Calculated properties

crystal	system	functional	remark	result
V_N near the Si$_{3}$N$_{4}$/Al$_{0.25}$Ga$_{0.75}$N interface on the polar faces of Al$_{0.25}$Ga$_{0.75}$N	1.2 Å into the amorphous Si3N4 from interface 1, the metal face, (0001), of Al0.25Ga0.75N against Si3N4, at a site bonded to 1 Ga + 2 Si	HISS	one site in one model; a metastable level in HSE06; the same calculation in HSE06 missed its lab check	thermodynamic charge transition level ε(+3/+2) referenced to the Al$_{0.25}$Ga$_{0.75}$N valence band maximum 1.80 eV; thermodynamic charge transition level ε(+2/+1) referenced to the Al$_{0.25}$Ga$_{0.75}$N valence band maximum 1.09 eV
V_O defect in the interface region of Al$_{2}$O$_{3}$ on Al$_{0.25}$Ga$_{0.75}$N(0001)	4.8 Å deep in a-Al$_{2}$O$_{3}$ on Ga-face Al$_{0.25}$Ga$_{0.75}$N (0001), interface 1, 3 Al neighbours	HSE06	one site in one model; this method missed its lab check	thermodynamic charge transition level ε(+1/0) referenced to the Al$_{0.25}$Ga$_{0.75}$N valence band maximum 2.51 eV; (+1/0) charge transition level below the CBM of Al$_{0.25}$Ga$_{0.75}$N 1.20 eV; +1/0 trap level above the valence band edge of amorphous Al$_{2}$O$_{3}$ 3.12 eV; (+1/0) charge transition level below the CBM of amorphous Al$_{2}$O$_{3}$ 2.32 eV